formula	space group	functional	aggregate compressional wave velocity VP [km/s]	polycrystalline shear wave velocity [km/s]	elastic-constant Debye temperature TD [K]
Li2AsPSe4	No. 1	PBE	3.061	1.851	216.1